* La2YNbO7 (space group Ama2, No. 40): DFT-PBE (remark: doubtful: it includes the strain energy of another functional's geometry) energy of mixing from La3NbO7 and Y3NbO7 in the Cmcm structure -13.19 meV/atom